DFT results

[DFT-HSE06] Ti3AlC2 in P6_3/mmc, No. 194, at the r2SCAN equilibrium geometry: ⟨vF⟩ = 5.43 ×10⁵ m/s
[ωB97X-D3(BJ)] product complex of the gas-phase silylation Sc(MeCp)3 + SiH4 → Sc(MeCp)2(SiH3) + MeCpH, singlet; MeCpH: 1-methylcyclopentadiene: H–C distance (bond formed in the reaction) = 1.10 Å, H-C Mayer bond order (bond formed by the reaction) = 0.90
[LC-ωPBE-D3(BJ)/SMD//B3LYP-D4 with no outer waters] aqueous conversion of [Ta(OH)3(H2O)3]²⁺ (distorted octahedral, singlet) to [Ta(OH)3(H2O)4]²⁺ (pentagonal bipyramidal, singlet), H₂O(l) used to balance the equation (remark: not checked against measurements): Gibbs energy change under standard-state conditions at 25 °C = 21.6 kJ/mol
[PBE0-D3(BJ) on r²SCAN+rVV10 geometries] densified amorphous SiO2, reaction Si-O + HF → Si-F + H-O of one molecule with one Si-O bond, at one 1.65 Å bond picked for a low transition state, with the attacked Si bonded to 4 O, and the leaving O to 2 Si at an angle of 124° to the bond (remark: the glass is a bond-switching model): theoretical E_LUMO − E_HOMO at Γ for the starting cell without the molecule = 8.19 eV, theoretical Γ-point band gap of the supercell in the pre-reaction complex = 7.93 eV, theoretical Γ-point band gap of the cell at the transition state = 8.21 eV, theoretical Γ-point electronic gap of the cell in the reaction's final state = 8.07 eV
[RPBE at r²SCAN's lattice] α-Al2O3 in R-3c, No. 167, substitutional F on the O site adjacent to H at an interstitial site, charge -2, C1 symmetry, local vibrational mode: the 3rd highest of 3, a bend or wag of H across its bonds to Al and Al: harmonic vibrational frequency (80-site supercell, single k-point) = 967 cm-1
[DFT-r2SCAN] amorphous mixed oxide of indium, gallium and zinc in the atomic proportions 2:1:1, 12 O atoms (those within 4 Å of the defect) at an O vacancy (charge 0; the missing O was bonded to 3 In and 1 Zn; nearest metals Zn at 1.7 Å, In at 2.1 Å, In at 2.1 Å, In at 2.6 Å and In at 3.5 Å) (remark: not checked against measurements; a learned potential made the glass): mean O 1s binding energy shift in the initial-state approximation, relative to the same atoms without the defect = -0.07 eV
[PBEsol ΔSCF on r²SCAN+rVV10 geometries] Mo(110) with half a monolayer of O adsorbed at three-fold hollows in a (2×1) pattern, O atom (in O4Ru; bonded to Ru, and to 3 Mo of the surface; one of 2 alike) of reacted RuO4 (split into O3Ru (on Mo) and O (on Mo)), at a coverage of 0.89/nm² (remark: not checked against measurements; other products may be lower): O 1s BE shift (after adding the work function of the surface without adsorbates, reference: O attached to Ru in RuO4 vapor) = -3.80 eV
[DFT-r2SCAN] Si in Fd-3m, No. 227, substitutional Mg on the Si site at the interstitial-type Frank partial dislocation, Burgers vector 1/3⟨111⟩, line along ⟨110⟩, fault plane (111), core structure: 5/7 ring, with every atom fourfold, one defect per 15.4 Å of line: shortest bond length of Mg at the dislocation core in the 0 charge state = 2.52 Å, Löwdin charge on Mg at the dislocation core in charge state 0 = 1.37 e, distance r from the core center, most stable site, charge state 0 = 2.2 Å, excess Voronoi volume of its most stable site in the clean dislocation core, for charge state 0 = 5.0 %
[B3LYP-D4/C-PCM] first intermediate along the pathway for aqueous Ge–O cleavage by HF in GeO2 modeled as the GeF3-OGe(OH)3 cluster, 3 further explicit waters, etchant at 1 mol/L, associative path; at this point: adduct: length of the Ge–O bond to the leaving group = 1.775 Å
[LAK on r²SCAN geometries] amorphous indium zinc oxide with an atomic In:Zn ratio of 1:1, In atom (bonded to 6 O at 2.05 to 2.41 Å), sample 1, generated by quenching, no defect introduced (remark: such values missed their lab check, which had only other elements; a learned potential made the glass): nuclear quadrupole interaction constant C_Q(¹¹⁵In) = 317 MHz
[r²SCAN with semicore states] amorphous InGaZnO4 generated with a cooling rate of 270 K/ps, O atom (bonded to 2 Ga and 2 Zn at 1.85 to 2.08 Å), sample 8, generated by quenching, no defect introduced (remark: such values missed their lab check; a learned potential made the glass): ¹⁷O quadrupolar coupling constant C_Q = -2.95 MHz
[HSE06 on r²SCAN+rVV10 geometries] polar orthorhombic (Pca21) HfO2 with uncompensated vacancies on 1.56% of the O sites, stress-free, Hf32O63 cell, uniform polarization reversal through the tetragonal structure: theoretical VBM–CBM gap (at the transition state) = 2.6 eV
[HSE06 (relaxed in HSE06)] interstitial hydrogen in amorphous indium gallium zinc oxide (In:Ga:Zn = 5:1:6), number of atoms: 162, sample index: 2, Fermi level: CBM, reference: ½H2 (remark: a learned potential made the glass; not checked against measurements; includes a lasting rearrangement of the glass): energy of formation at the most favourable site as a hydroxyl group with two neighbouring trapped electrons (charge -1) = 0.10 eV
[scalar-relativistic Hartree-Fock] pair of neutral B and Mo atoms in vacuum, lowest unrestricted SCF solution located (remark: unlike r2SCAN's): net number of unpaired electrons at 0.6 Å = 3, net number of unpaired electrons at 0.7 Å = 3, net number of unpaired electrons at 0.8 Å = 3, net number of unpaired electrons at 1.3 Å = 3, net number of unpaired electrons at 1.5 Å = 3
[r²SCAN + T-matrix and Boltzmann transport] sphalerite ZnTe, substitutional Cd on the Zn site, charge-neutral (remark: this method missed its lab check; a lower structure may have been missed; this charge state may not be the stable one): phonon thermal conductivity at 300 K and a defect density of 1 × 10¹⁷ cm⁻³ = 18.1 W/m·K, lattice thermal conductivity at 300 K for a defect concentration of 1 × 10¹⁸ cm⁻³ = 18.0 W/m·K, lattice thermal conductivity at 300 K for a defect concentration of 1 × 10¹⁹ cm⁻³ = 17.5 W/m·K, lattice thermal conductivity at 300 K for a defect concentration of 1 × 10²⁰ cm⁻³ = 14.6 W/m·K, phonon heat conductivity for 1 × 10²¹ defects per cubic centimeter at 300 K = 8.19 W/m·K
[rev-vdW-DF2//r²SCAN+rVV10] dimerized (100) face of Si0.5Ge0.5 (2×1 reconstruction, every dimer atom singly H-terminated), reaction Si-H* + PH3 → Si-PH2* + H2, in-plane cell area 1.22 nm² (remark: not checked against measurements; one random arrangement of the alloy): reaction energy before product desorption, relative to the separated reactants = -0.35 eV, overall reaction energy, separated reactants to separated products = -0.31 eV, energy of desorption of the volatile product = 0.04 eV
[RPBE] lone Mo ad-atom on Fe(100): shortest distance to an Fe atom at the transition state of the lowest-barrier hop = 2.16 Å, height h at the TS of the most favorable hop, above the top atom of the clean surface = 1.04 Å, Bader partial charge at the lowest-barrier hop's transition state = 0.13 e, unsigned Hirshfeld spin moment of the adatom in the transition state for the easiest hop = 1.49 μ_B
[PBEsol on rescaled r²SCAN geometries] NiSi in Pnma, No. 62, free-standing [010] NW (diameter 1 nm), 22-atom Ni11Si11 repeat unit, axial transport at 300 K (remark: not checked against measurements): ballistic conductance = 6.02 G₀, Sharvin conductance per unit area = 0.598 ×10¹⁵ S/m², Sharvin conductance per unit area relative to the bulk value = 1.04, σ/σ_bulk (same constant τ) = 0.495
[RPBE on rescaled r²SCAN geometries] ZrN in Fm-3m, No. 225, self-supporting film (orientation (110), thickness 0.49 nm), thickness of 3 atomic planes: max. site magnetic moment = 0.20 μ_B, lowest signed atom-resolved magnetic moment (positive along the largest moment) = -0.02 μ_B, sum of local magnetic moments per 6-atom cell = 0.35 μ_B
[r²SCAN+rVV10] W (110), bare, reaction Hf(NMe2)4 → C8H23HfN4* + H* (by C-H scission; Hf(NMe2)4 = tetrakis(dimethylamido)hafnium) at a full inhibitor layer of N,N-dimethylaniline (bound by PhNMe2 → C8H10N* + ½ H2; 2.0 per nm²), in-plane cell area 1.48 nm²: reacting C-H distance at the transition state = 1.67 Å, reacting H-W distance at the transition state = 1.93 Å, reacting C-W distance at the transition state = 3.49 Å
[DFT-r2SCAN] amorphous mixed oxide of indium, gallium and zinc in the atomic proportions 1:1:4, Ga atom (bonded to 4 O at 1.81 to 1.87 Å) (the higher in coupling of 2 such), sample 3, generated by quenching, no defect introduced (remark: such values missed their lab check; a learned potential made the glass): ⁷¹Ga quadrupolar coupling constant C_Q = -9.9 MHz, asymmetry parameter η of the electric field gradient tensor = 0.31
[r²SCAN+rVV10//rev-vdW-DF2] reaction Al(CH3CH(CH2)CH3)2(CH3)* → Al(CH3CH(CH2)CH3)2* + CH3* on Al-terminated γ-TiAl(110) (remark: this method puts whole depositions too far uphill; the slab's lower magnetic state isn't used): reaction energy at infinite separation of the adsorbed species = -0.04 eV
[DFT-r2SCAN] amorphous mixed oxide of indium, gallium and zinc in the atomic proportions 3:1:2, O atom (neighbours Ga at 1.86 Å (which has 4 O), In at 2.11 Å (5 O), In at 2.22 Å (5 O); 3.56 Å from the defect) at an O vacancy holding one H (charge -1; as H on metal; the missing O was bonded to 4 In; nearest metals In at 1.9 Å, In at 2.0 Å, In at 2.3 Å, In at 2.3 Å and Ga at 3.5 Å) (remark: such values missed their lab check; a learned potential made the glass; metals trap two of the electrons, and in HSE06 such forms are almost never as stable as charge +1): ¹⁷O quadrupolar coupling constant C_Q = -3.08 MHz, asymmetry parameter η of the electric field gradient tensor = 0.73
[RPBE//r²SCAN+rVV10] bare TiN(100) surface, reaction Mo(MeCp)(CO)2(NO) → O* + C8H7MoNO2* (Mo(MeCp)(CO)2(NO) = dicarbonyl(methylcyclopentadienyl)(nitrosyl)molybdenum), in-plane cell area 1.16 nm² (remark: not checked against measurements): reaction energy with the products still adsorbed and the surface annealed, referenced to the separated reactants = -1.81 eV